With r2SCAN ΔSCF on r2SCAN+rVV10 geometries, we obtain for a surface Zr atom (bonded to 6 O, and to O of the adsorbate; 1.5 Å below the adsorbate-free surface's top heavy atom; one of 2 alike) beside reacted 2,2,6,6-tetramethyl-3,5-heptanedione (enol) (split into C11H19O2 (on Zr) and H (on O)) on hydroxylated monoclinic ZrO2(-111), with 4.5 bridging OH per nm² (coverage 0.56 per nm²) (remark: its lab check passed, but had no case like this; other products may be lower; less sure for a transition metal in a compound) a Zr 3d5/2 chemical shift referenced to the substrate's own Zr 3d5/2 line of 0.01 eV, an initial-state contribution to the Zr 3d5/2 core-level shift relative to the substrate peak of -0.02 eV and a final-state contribution to the Zr 3d5/2 core-level shift relative to the substrate peak of 0.03 eV. Calculations on an H atom (of a hydroxyl; nearest O at 0.993 and 1.62 Å; its O has In at 2.23 Å (which has 5 O), In at 2.27 Å (6 O), In at 2.42 Å (6 O)) at interstitial H (charge -1; as a hydroxyl; nearest metals In at 2.6 Å, In at 2.7 Å, In at 2.7 Å, In at 2.8 Å and In at 2.9 Å) in am-In2O3 with LAK on r2SCAN geometries (remark: such values missed their lab check, which had only other elements; a learned potential made the glass; it may ionize in a larger cell; metals trap two of the electrons, and in HSE06 such forms are almost never as stable as charge +1; includes a lasting rearrangement of the glass) yield a C_Q (e²qQ/h) of ²H of 0.205 MHz and an electric field gradient asymmetry parameter of 0.00. Calculations on the gas-phase conversion of HfI4 to Hf(SiCl3)I3 via silylation by SiHCl3 with release of HI with PW6B95-D3(BJ)//ωB97X-D3(BJ) (remark: not checked against measurements; the saddle lies below the separated products) yield an activation enthalpy at 298 K relative to the separated reactants on the singlet surface of 158.5 kJ/mol. With transition-state theory on rev-vdW-DF2//r2SCAN+rVV10, we obtain for the etch step *Ni + *Br → NiBr(g) (the Ni is an adatom, and takes Br from the terrace) on Ni(111) with 1.2 Br/nm² on the terrace (periodic surface cell, 0.83 nm² in area) (remark: not checked against measurements; the products lie above the transition state) a log10 of the barrier-crossing rate constant in s⁻¹ at 25 °C of 10.0, a log10 of the barrier-crossing rate constant in s⁻¹ at 250 °C of 11.2 and a log10 of the barrier-crossing rate constant in s⁻¹ at 600 °C of 11.9. With ωB97X-D3(BJ), we obtain for gaseous NiH(CH3)(PF3)3 (remark: a species has a lower, rearranged form) a permanent electric dipole moment (μ) of 0.16 D. With r2SCAN, we obtain for B_{i} migration in hexagonal AlTa2C (space group P63/mmc) (at rest B takes a site of C and pushes that atom out, highest saddle for in-plane diffusion in (001), B coordinated by 3 Al and 2 Ta) (remark: rough, from a coarse k-mesh) an Ω_rel of 3.6 Å³. Calculations on interstitial O near the interface of HfO2 on Si(001) (0.9 Å into the amorphous HfO2 from interface 2, the lower (001) face of Si against HfO2, bonded to 1 Hf + 1 Si at charge 0, bonded to 1 Hf + 1 Si at charge -2) with TASK (remark: one site in one model; its rebonding leaves an atom further out short of a bond; the defect moves or rebonds away from this site; the same calculation in HSE06 missed its lab check) yield an effective electron correlation energy, U_eff, of the defect in charge state -1 of -3.61 eV. With RPA@PBEsol//r2SCAN+rVV10, we obtain for the reaction N(surface) + 3 HF(g) → 3 F(surface) + NH3(g) on AlN(0001) slab with F at three per four uppermost Al atoms, after 6.0 N per nm² were each swapped for 3 F (periodic surface cell, 1.00 nm² in area) (remark: not checked against measurements; a rebuilt layer, which a real surface needn't reach; the polar slab has an unscreened field) an integral reaction energy at this coverage, averaged from zero coverage of -4.09 eV. With HSE06 + transition-state theory with a kT/h prefactor, we obtain for an unsaturated bond on a Si atom bonded to three C atoms, close to the interface of SiO2 on 4H-SiC(11-20) (0.8 Å into the 4H-SiC from interface 1, total charge 0, reaction: Si-H + HF → Si-F + H2) (remark: one path at one site in one model; an end point may not be fully relaxed; not checked against measurements) a common logarithm of the forward rate coefficient in s⁻¹, with zero-point correction, at 125 °C of -11.5, a common logarithm of the forward rate coefficient in s⁻¹, with zero-point correction, at 400 °C of -1.3, a common logarithm of the zero-point-corrected back-reaction rate in s⁻¹ at 125 °C of -4.4 and a common logarithm of the zero-point-corrected back-reaction rate in s⁻¹ at 400 °C of 2.9. With PBE0-D4//rev-vdW-DF2, we obtain for solid Lu(C9H19N2)(C5Me5)2 (C9H19N2 has SMILES CCC(=NC(C)C)[N-]C(C)C) (molecular crystal, space group P21/c, 4 formula units per primitive cell, hypothetical packing copied from the Y analogue) (remark: the same calculation in rev-vdW-DF2 missed its lab check on differences between like compounds) a sublimation energy excluding zero-point and thermal contributions of 121.0 kJ/mol, a sublimation enthalpy at 298 K from the static energy with a −2RT correction of 116.1 kJ/mol and a D4 dispersion contribution to the static sublimation energy of 143.0 kJ/mol. With PBEsol on HSE06 geometries, we obtain for S_{O}-Zr_{Si} in α-quartz silicon dioxide (defect charge +1, electron spin 1/2, point symmetry ~C1) a N↑ − N↓ summed over all O atoms of 0.19 electrons, a N↑ − N↓ summed over all S atoms of 0.81 electrons, a N↑ − N↓ summed over all Si atoms of 0.01 electrons and a N↑ − N↓ summed over all Zr atoms of -0.01 electrons. Calculations on the H-abstraction step Mo((CH3)3CN)2(N(CH3)2)2* → Mo(CH3C(CH2)(CH3)N)((CH3)3CN)(N(CH3)2)2* + H* on Mo(321) with a CO precoverage of 5.4 per nm² (slab area 1.67 × 10⁻¹⁴ cm² per cell) with rev-vdW-DF2 yield a r(C···H) of the scissile bond in the transition structure of 1.56 Å, a ν_imag of the transition state (magnitude, slab frozen) of 1044 1/cm, a transition-state net Bader charge of the adsorbate of -1.34 e and a ΔZPE‡ (forward) of -0.14 eV. With r2SCAN, we obtain for Cd on Al's site in InAlP2 (space group P-4m2) a Bader charge of the Cd atom in charge state 0 of 0.63 e and a Bader charge of the Cd atom in charge state -1 of 0.63 e. Calculations on Pd on Ga's site in wurtzite GaN (space group P63mc) (charge +1, spin 1, about C3v symmetry, nucleus: Ga with 4 N at 1.93 to 2.00 Å, 3.23 Å from the atom with the most spin, mean of 3 alike) with HSE06 (remark: the isotropic part lacks core polarization) yield a ⁶⁹Ga isotropic hyperfine coupling of 7.23 MHz and an anisotropic part (A∥ − a_iso)/2 of the ⁶⁹Ga hyperfine interaction of 1.17 MHz. With HISS, we obtain for interstitial H in amorphous In-Si-Zn oxide (In:Si:Zn = 3:1:2) (145-atom sample no. 4, Fermi level at the conduction band minimum, against ½H2) (remark: a learned potential made the glass; not checked against measurements; includes a lasting rearrangement of the glass) a minimum formation energy across sites in the -1 charge state (O–H configuration with two electrons trapped nearby) of -0.30 eV. With TASK on r2SCAN geometries, we obtain for heavily doped AlAs (F-43m) with 3.12% substitution of As by Se ([Se] = 6.8×10²⁰ cm⁻³) (periodic dopants in the neutral charge state, lattice vectors of the r2SCAN-relaxed undoped host, spin-orbit effects omitted) (remark: not checked against measurements) an EF − EC (undoped host with the same number of electrons in jellium) of 0.357 eV. With rev-vdW-DF2, we obtain for Ti(cyclo[CCHCHCHCH])Cp adsorbed on Si/Ti-terminated Ti5Si3(0001) (remark: the program warned about an electronic state; an adsorbate's ring lies on the surface, and has nearly left its metal) a ΔΦ upon adsorption (1 adsorbate per 1.44 nm²) of -0.55 eV and a highest harmonic wavenumber of the adsorbate of 3155 1/cm. Calculations on a C_{O} center in hexagonal lanthanum(III) oxide (total magnetic moment 1 μB for q = -1 and 0 μB for q = -2) with r2SCAN + one-dimensional multiphonon theory with HSE06 coupling (remark: other routes probably dominate; depends on where the coupling is taken; such values missed their lab check badly, and real capture can be far faster) yield a direct non-radiative multiphonon capture cross-section for electrons at room temperature, defect initially in charge state -1 of 2.9e-21 cm². With r2SCAN+rVV10, we obtain for an unsupported 6-cation-layer (001) slab cleaved from ferroelectric o-Hf0.5Zr0.5O2 (Pca21) (bulk Ps along c, interleaved Hf and Zr atomic layers, nothing adsorbed, faces named from the direction of Ps as cut) (remark: this method missed its lab check; the film left that phase as it relaxed, and what it became depends on the search) a bulk-referenced out-of-plane strain between cation planes 1 and 2 (labeled from the face with positive bound polarization charge) of 4.3 %, a bulk-referenced out-of-plane strain between cation planes 3 and 4 (labeled from the face with positive bound polarization charge) of 3.5 %, a bulk-referenced out-of-plane strain between cation planes 4 and 5 (labeled from the face with positive bound polarization charge) of 4.3 % and a bulk-referenced out-of-plane strain between cation planes 5 and 6 (labeled from the face with positive bound polarization charge) of 4.3 %. Calculations on a C atom (bonded to 3 H and C; one of 2 alike) of intact adsorbed ZnEt2 on hydroxylated (0001) surface of wurtzite ZnO with 5.6 bridging OH groups per nm² (coverage 0.92 × 10¹⁴ cm⁻²) with r2SCAN ΔSCF on r2SCAN+rVV10 geometries (remark: its lab check passed, but had no case like this; the slab has an unscreened polarization field; the slab's own field lowers the top's lines by roughly 0.2 eV against the substrate's; at best metastable, as a reacted form is lower; a bond of the surface opens) yield a C 1s binding energy (referenced to the vacuum level of the adsorbate-free surface, calibrated to one measured line) of 288.23 eV. Calculations on the reactant complex of the gas-phase reaction Zr(N(CH3)2)4 + C6H5OH → Zr(OC6H5)(N(CH3)2)3 + HN(CH3)2 (singlet; second reactant: a molecular model of a phenolic hydroxyl; surface modeled: an oxidised carbon mask, or a resist) with ωB97X-D3(BJ) yield a scissile Zr–N bond distance of 2.12 Å, a Zr–N Mayer BO (bond cleaved in the reaction) of 0.68, a scissile H–O bond distance of 1.00 Å, a H–O Mayer BO (bond cleaved in the reaction) of 0.87, a zirconium–oxygen distance for the bond that the reaction forms of 3.48 Å and a MBO(Zr–O) for the bond formed during the reaction of 0.09. With ωB97M-V/SMD//B3LYP-D4, we obtain for the second transition state for breaking the Si-N bond between Si(NH2)F2 and N(SiH3)2 by HF plus H3PO4 in water, in a cluster model of silicon nitride (3 further explicit waters, etchant at 1 mol/L, its parts already together, associative path; at this point: Si-O forms) a Si-N WBO (bond to leaving group) of 0.72, a central Si atomic charge (IAO) of 1.93 e, a leaving-nitrogen IAO charge of -1.34 e and a Wiberg bond index (WBI) for the incipient Si–O bond of 0.06. Calculations on Au on Al's site in Al8SbAs7 (space group F-43m) (an ordered alloy, on the 16e site with 3 As + 1 Sb neighbours at a mean 2.49 Å) with r2SCAN with HSE06 band edges (remark: a further charge may be stable) yield an upper limit of the stable charge-state range of 0.00 e. Calculations on vacancy-mediated W diffusion in orthorhombic dinickel silicide (space group Pnma) (at a Ni lattice site with a paired Ni vacancy, cell axes ordered b < a < c) with RPBE on r2SCAN geometries (remark: not checked against measurements) yield a vacancy–solute binding energy, positive for attraction of 0.14 eV. Calculations on the etch step (*N)2(*NH)SiBr + HF(g) → (*N)2(*NH)SiF + HBr(g) (HF replacing Br) on β-Si3N4(0001) with 6.0 NH2 and 6.0 NH per nm² (1.50 nm² cell) with rev-vdW-DF2//r2SCAN+rVV10 (remark: not checked against measurements) yield an adsorption energy E_ads before reaction (negative = exothermic) of -0.77 eV. Calculations on cubic rocksalt (B1) GaN with 8.33% chromium substitution on the cation sublattice (cell and ions relaxed to zero stress, single Ga44Cr4N48 SQS cell) with r2SCAN (remark: the same calculation in r2SCAN+rVV10 missed its lab check; an electronic state is unsure) yield a total energy relative to the wurtzite structure of 735.9 meV per formula unit. With HSE06, we obtain for Ba on Hf's site next to Ta on Hf's site in monoclinic HfO2 (space group P21/c) (charge 0, spin 1/2, about C1 symmetry, nucleus: Hf with 7 O at 1.97 to 2.45 Å, 2.27 Å from the atom with the most spin) (remark: this charge is never the stable one; the isotropic part lacks core polarization) a smallest-magnitude principal value of the ¹⁷⁷Hf hyperfine tensor of -20.4 MHz, a ¹⁷⁷Hf principal hyperfine coupling constant (middle by magnitude) of -21.4 MHz and a hafnium-177 hyperfine interaction tensor eigenvalue farthest from zero of -22.7 MHz. With binary-encounter-Bethe (BEB) theory on G0W0 levels//ωB97X-D3(BJ), we obtain for gaseous AsCl3 (name: arsenic trichloride) (remark: this method missed its lab check) a peak electron-impact TICS of 13.8 Å². With HSE06 on r2SCAN geometries, we obtain for InAlP2 (P-4m2) with Si on 12.5% of the Al sites (1.4×10²¹ cm⁻³) (ordered alloy, periodic array of neutral dopants, at the undoped r2SCAN lattice, no spin-orbit coupling) (remark: this method missed its lab check; the sampled k-points may miss some valleys) an optical effective mass of the conduction electrons of 0.456 m₀ and an unscreened plasma energy ħω_p of 2.03 eV. With r2SCAN, we obtain for an Co atom inserted into amorphous GeO2 (defect charge +1, energetically preferred site of each cell, arithmetic mean over cells) (remark: a learned potential made the glass) a Bader partial charge of cobalt of 0.94 e and a total spin magnetic moment of 2 μ_B. With PBE0-D3(BJ)/SMD//B3LYP-D4, we obtain for NH3-facilitated water attack on cluster-modeled SiGe (Si(GeH3)3-GeH3) with Si-Ge bond rupture in an aqueous medium (associative pathway, 3 additional explicit waters, etchant concentration 1 mol/L) (remark: this method missed its lab check; the change with temperature is unreliable; ωB97M-V's barriers for Ge and SiGe are far above those from measured etch rates) a log10 of the pseudo-first-order Eyring rate constant per bond in s⁻¹ at 80 °C and 1 mol/L etchant of -1.7. Calculations on the removal of one surface atom as MgBr2(g) on OH-terminated MgO(111) (initial bridging hydroxyl density 13.1 nm⁻²) with 9.8 OH/nm² exchanged for Br (periodic surface cell, 0.92 nm² in area) with rev-vdW-DF2//r2SCAN+rVV10 (remark: not checked against measurements; a rebuilt layer, which a real surface needn't reach; an upper bound) yield a ΔE_rem (minimum over sites found, any ligands supplied by the surface) of 1.81 eV.